Simulation summary

DFT-r2SCAN predicts that polar orthorhombic (Pca21) HfO2 with Lu on 6.25% of the cation sites and compensating vacancies on 1.56% of the O sites ((111)-oriented film at +2% epitaxial strain, biaxial, one Hf30Lu2O63 special quasirandom structure, uniform switching in which polar layers become spacers and vice versa) (remark: not checked against measurements; another path to the same state is lower) has a switching barrier of 50.7 meV per formula unit.

DFT-PBEsol predicts that La-doped, O-deficient Pca2_1 Hf0.5Zr0.5O2 with La on 6.25% of cation sites and O vacancies on 1.56% (charge-compensating) plus 1.56% (uncompensated) of the O sites (zero stress, one Hf15Zr15La2O62 SQS supercell, coherent switching path through the t-phase) (remark: not checked against measurements; an electronic state is unsure) has a switching barrier of 60.3 meV per formula unit and an energy of the reversed state relative to the start, with the dopants left in place of 44.5 meV per formula unit.